{"compound": "InP", "system": "-1% isotropic strain within the (001) plane", "method": "WC", "hole effective mass (harmonic mean over directions) [m_0]": 0.071, "experimental value": "unstrained InP (F-43m): hole mass 0.64 m_e (density-of-states)"}
{"compound": "cubic ZrO2", "space_group": "Fm-3m", "method": "MACE-MPA-0 (machine-learned potential)", "longitudinal sound speed in the polycrystalline material [km s⁻¹]": 7.555, "transverse wave speed c_T in a polycrystalline solid [km s⁻¹]": 3.707, "Debye temperature from elastic constants [K]": 550.1, "experimental value": "ZrO2 (phase not stated): longitudinal speed of sound 7020 m/s (ceramic, sample density 5.70 g/cm3), transverse speed of sound 3660 m/s, or 3.66 km/s (ceramic, sample density 5.70 g/cm3)"}
{"compound": "orthorhombic FeO4Ti", "space_group": "C222, no. 21", "system": "under uniaxial strain of +1.5% in the [110] direction", "method": "PET-OMat-S (machine-learned potential)", "strain energy per atom [meV/atom]": 1.088, "σ_uniaxial (tensile > 0) [GPa]": 1.981}
{"compound": "trigonal Cu2InO4Sc", "space_group": "P-3m1, no. 164", "system": "under uniaxial strain of -2% in the [1-100] direction", "method": "DFT (PBE)", "a-axis length [Å]": 3.257, "length of lattice vector c [Å]": 11.63, "theoretical density [g cm⁻³]": 5.383, "mean NN distance [Å]": 1.923, "shortest Sc–X distance (X in the first shell) [Å]": 2.129, "maximum first-shell bond length around scandium [Å]": 2.153}
{"compound": "monoclinic O2Si", "space_group": "Cc, no. 9", "system": "2 GPa", "method": "DFT (PBEsol)", "maximum first-shell bond length around oxygen [Å]": 1.627, "ΔV/V_0 [%]": -9.659}
{"compound": "trigonal Te", "space_group": "P3121, no. 152", "system": "-2% isotropic strain within the (0001) plane", "method": "DFT (PBEsol)", "frequency of the lowest Γ-point optical mode (negative values denote imaginary frequencies) [cm-1]": 78.78}
{"compound": "monoclinic AlB2GaN4", "space_group": "Cm, no. 8", "system": "-1% isotropic strain within the (100) plane", "method": "DFT (PBEsol)", "hole effective mass (harmonic mean over directions) [m_0]": 0.762, "strain energy per atom [meV/atom]": 3.248, "mean biaxial stress (tension positive) [GPa]": -6.145}
{"compound": "GeS", "system": "isolated sheet, -1.2% equibiaxial in-plane strain", "method": "DFT (r2SCAN)", "ionization potential [eV]": 5.32}